diamond-cubic germanium (Fd-3m, #227), S<sub>Ge</sub>–Va<sub>Ge</sub> center, at the measured lattice, charge -1, spin 1/2, about Cs symmetry by HSE (remark: probably depends on the cell's size; sensitive to the k-mesh) => total spin population on the Ge atoms 0.99 electrons, total spin population on the S atoms 0.01 electrons